- C$_{11}$H$_{7}$AuIN in #2: r2SCAN+rVV10 magnitude of C$_{Q}$(I) 841 MHz, highest nuclear quadrupole resonance frequency of iodine 252 MHz
- BaZnAl in #187: r²SCAN magnitude of C$_{Q}$(Zn) 13.0 MHz, highest nuclear quadrupole resonance frequency of zinc 3.90 MHz, electric field gradient V$_{zz}$ at Al 0.11 ×10²¹ V/m², (V$_{xx}$ − V$_{yy}$)/V$_{zz}$ at the Al site 0.00, magnitude of C$_{Q}$(Al) 0.388 MHz, highest nuclear quadrupole resonance frequency of aluminum 0.117 MHz
- Li$_{2}$CoAlO$_{4}$ in #12: r2SCAN+U magnitude of C$_{Q}$(Co) 12.7 MHz, highest nuclear quadrupole resonance frequency of cobalt 2.69 MHz, electric field gradient V$_{zz}$ at Al 0.59 ×10²¹ V/m², (V$_{xx}$ − V$_{yy}$)/V$_{zz}$ at the Al site 0.07, magnitude of C$_{Q}$(Al) 2.11 MHz, highest nuclear quadrupole resonance frequency of aluminum 0.631 MHz
- Mn$_{2}$Co$_{5}$GeB$_{2}$ in #127: r²SCAN magnitude of C$_{Q}$(Ge) 25.8 MHz, highest nuclear quadrupole resonance frequency of germanium 4.29 MHz, electric field gradient V$_{zz}$ at B -0.32 ×10²¹ V/m², (V$_{xx}$ − V$_{yy}$)/V$_{zz}$ at the B site 0.56, magnitude of C$_{Q}$(B) 0.312 MHz, highest nuclear quadrupole resonance frequency of boron 0.164 MHz
- BaNd2CuO5 in P4/mbm: r2SCAN+U magnitude of C$_{Q}$(Cu) 6.64 MHz, highest nuclear quadrupole resonance frequency of copper 3.68 MHz
- CsGdSe$_{2}$ in #166: r2SCAN+rVV10 magnitude of C$_{Q}$(Gd) 109 MHz, highest nuclear quadrupole resonance frequency of gadolinium 54.6 MHz, electric field gradient V$_{zz}$ at Se -0.24 ×10²¹ V/m², (V$_{xx}$ − V$_{yy}$)/V$_{zz}$ at the Se site 0.10
- Zr$_{3}$NiPd$_{2}$Zn$_{3}$ in #189: r²SCAN magnitude of C$_{Q}$(Ni) 1.57 MHz, highest nuclear quadrupole resonance frequency of nickel 0.786 MHz, electric field gradient V$_{zz}$ at Pd 11.7 ×10²¹ V/m², (V$_{xx}$ − V$_{yy}$)/V$_{zz}$ at the Pd site 0.00, magnitude of C$_{Q}$(Pd) 186 MHz, highest nuclear quadrupole resonance frequency of palladium 55.9 MHz
- europium(II) borohydride (Eu(BH$_{4}$)$_{2}$) in #60: r²SCAN magnitude of C$_{Q}$(B) 0.279 MHz, highest nuclear quadrupole resonance frequency of boron 0.142 MHz
- Ta2Cr3Al in R-3m: r²SCAN magnitude of C$_{Q}$(Cr) 10.9 MHz, highest nuclear quadrupole resonance frequency of chromium 5.46 MHz, electric field gradient V$_{zz}$ at Al -1.78 ×10²¹ V/m², (V$_{xx}$ − V$_{yy}$)/V$_{zz}$ at the Al site 0.00, magnitude of C$_{Q}$(Al) 6.33 MHz, highest nuclear quadrupole resonance frequency of aluminum 1.90 MHz
- HgHI in #5: r2SCAN+rVV10 magnitude of C$_{Q}$(I) 329 MHz, highest nuclear quadrupole resonance frequency of iodine 91.9 MHz
- BaBiTeO$_{6}$ in #149: r²SCAN magnitude of C$_{Q}$(O) 6.50 MHz, highest nuclear quadrupole resonance frequency of oxygen 1.81 MHz
- TlYMgCl$_{6}$ in #163: r2SCAN+rVV10 magnitude of C$_{Q}$(Mg) 0.563 MHz, highest nuclear quadrupole resonance frequency of magnesium 0.169 MHz, electric field gradient V$_{zz}$ at Cl -4.45 ×10²¹ V/m², (V$_{xx}$ − V$_{yy}$)/V$_{zz}$ at the Cl site 0.22, magnitude of C$_{Q}$(Cl) 8.80 MHz, highest nuclear quadrupole resonance frequency of chlorine 4.43 MHz
- CaCoP in C2/m: r²SCAN magnitude of C$_{Q}$(Co) 34.4 MHz, highest nuclear quadrupole resonance frequency of cobalt 7.16 MHz, electric field gradient V$_{zz}$ at P 6.37 ×10²¹ V/m², (V$_{xx}$ − V$_{yy}$)/V$_{zz}$ at the P site 0.53
- uklonskovite (NaMg(SO$_{4}$)F·2H$_{2}$O): r²SCAN magnitude of C$_{Q}$(Mg) 4.72 MHz, highest nuclear quadrupole resonance frequency of magnesium 1.31 MHz, electric field gradient V$_{zz}$ at S -1.94 ×10²¹ V/m², (V$_{xx}$ − V$_{yy}$)/V$_{zz}$ at the S site 0.43, magnitude of C$_{Q}$(S) 3.26 MHz, highest nuclear quadrupole resonance frequency of sulfur 1.68 MHz
- NaLiGeBr$_{4}$ in #74: r2SCAN+rVV10 magnitude of C$_{Q}$(Li) 0.035 MHz, highest nuclear quadrupole resonance frequency of lithium 0.020 MHz, electric field gradient V$_{zz}$ at Ge -2.66 ×10²¹ V/m², (V$_{xx}$ − V$_{yy}$)/V$_{zz}$ at the Ge site 0.17, magnitude of C$_{Q}$(Ge) 12.6 MHz, highest nuclear quadrupole resonance frequency of germanium 2.10 MHz
- Nb2Co2Al in P4/mbm: r²SCAN magnitude of C$_{Q}$(Co) 71.6 MHz, highest nuclear quadrupole resonance frequency of cobalt 15.3 MHz, electric field gradient V$_{zz}$ at Al 1.65 ×10²¹ V/m², (V$_{xx}$ − V$_{yy}$)/V$_{zz}$ at the Al site 0.00, magnitude of C$_{Q}$(Al) 5.85 MHz, highest nuclear quadrupole resonance frequency of aluminum 1.76 MHz
- InSAt in P21/c: r2SCAN+rVV10 magnitude of C$_{Q}$(S) 11.8 MHz, highest nuclear quadrupole resonance frequency of sulfur 6.22 MHz, electric field gradient V$_{zz}$ at At 136 ×10²¹ V/m², (V$_{xx}$ − V$_{yy}$)/V$_{zz}$ at the At site 0.07
- HfNb$_{2}$C$_{3}$ in #164: r²SCAN magnitude of C$_{Q}$(Nb) 8.92 MHz, highest nuclear quadrupole resonance frequency of niobium 1.49 MHz
- La8CoRuPt2 in P2/m, No. 10: r²SCAN magnitude of C$_{Q}$(Ru) 92.0 MHz, highest nuclear quadrupole resonance frequency of ruthenium 26.4 MHz
- TaPd$_{8}$Zn$_{2}$ in #12: r²SCAN magnitude of C$_{Q}$(Zn) 5.45 MHz, highest nuclear quadrupole resonance frequency of zinc 1.61 MHz
- CuAu$_{2}$Zn in #123: r²SCAN magnitude of C$_{Q}$(Zn) 1.63 MHz, highest nuclear quadrupole resonance frequency of zinc 0.489 MHz
- Ti2TaPb in P4/mmm: r²SCAN magnitude of C$_{Q}$(Ta) 2485 MHz, highest nuclear quadrupole resonance frequency of tantalum 532 MHz, electric field gradient V$_{zz}$ at Pb -16.3 ×10²¹ V/m², (V$_{xx}$ − V$_{yy}$)/V$_{zz}$ at the Pb site 0.00
- CaGaNpCl6 in P-31c: r2SCAN+U magnitude of C$_{Q}$(Ga) 1.06 MHz, highest nuclear quadrupole resonance frequency of gallium 0.529 MHz, electric field gradient V$_{zz}$ at Cl -3.96 ×10²¹ V/m², (V$_{xx}$ − V$_{yy}$)/V$_{zz}$ at the Cl site 0.53, magnitude of C$_{Q}$(Cl) 7.83 MHz, highest nuclear quadrupole resonance frequency of chlorine 4.10 MHz
- CsCoPuCl6 in C2, No. 5: r2SCAN+U magnitude of C$_{Q}$(Co) 79.8 MHz, highest nuclear quadrupole resonance frequency of cobalt 17.1 MHz
- LaPd$_{2}$Sb in #166: r²SCAN magnitude of C$_{Q}$(Pd) 196 MHz, highest nuclear quadrupole resonance frequency of palladium 58.9 MHz, electric field gradient V$_{zz}$ at Sb -10.4 ×10²¹ V/m², (V$_{xx}$ − V$_{yy}$)/V$_{zz}$ at the Sb site 0.00, magnitude of C$_{Q}$(Sb) 137 MHz, highest nuclear quadrupole resonance frequency of antimony 41.1 MHz
- Na3Bi2CrSe6 in C2/m: r2SCAN+rVV10 magnitude of C$_{Q}$(Cr) 1.91 MHz, highest nuclear quadrupole resonance frequency of chromium 0.979 MHz
- BaMg2Si2 in I4/mmm: r²SCAN magnitude of C$_{Q}$(Mg) 1.30 MHz, highest nuclear quadrupole resonance frequency of magnesium 0.389 MHz, electric field gradient V$_{zz}$ at Si 3.65 ×10²¹ V/m², (V$_{xx}$ − V$_{yy}$)/V$_{zz}$ at the Si site 0.00
- C$_{13}$H$_{15}$BrNO$_{5}$Re in #2: r2SCAN+rVV10 magnitude of C$_{Q}$(Re) 806 MHz, highest nuclear quadrupole resonance frequency of rhenium 241 MHz, electric field gradient V$_{zz}$ at Br 26.4 ×10²¹ V/m², (V$_{xx}$ − V$_{yy}$)/V$_{zz}$ at the Br site 0.12, magnitude of C$_{Q}$(Br) 197 MHz, highest nuclear quadrupole resonance frequency of bromine 98.7 MHz
- Ba$_{4}$InO in #88: r²SCAN magnitude of C$_{Q}$(In) 221 MHz, highest nuclear quadrupole resonance frequency of indium 36.8 MHz, electric field gradient V$_{zz}$ at O 0.65 ×10²¹ V/m², (V$_{xx}$ − V$_{yy}$)/V$_{zz}$ at the O site 0.00, magnitude of C$_{Q}$(O) 0.402 MHz, highest nuclear quadrupole resonance frequency of oxygen 0.121 MHz
- BaMg(SeO4)2 in R-3: r²SCAN magnitude of C$_{Q}$(Mg) 0.786 MHz, highest nuclear quadrupole resonance frequency of magnesium 0.236 MHz, electric field gradient V$_{zz}$ at Se -0.66 ×10²¹ V/m², (V$_{xx}$ − V$_{yy}$)/V$_{zz}$ at the Se site 0.00
- Sr$_{2}$Ir$_{2}$In in #15: r²SCAN magnitude of C$_{Q}$(In) 272 MHz, highest nuclear quadrupole resonance frequency of indium 43.8 MHz
- TiNi$_{6}$Pd in #123: r²SCAN magnitude of C$_{Q}$(Pd) 0.744 MHz, highest nuclear quadrupole resonance frequency of palladium 0.223 MHz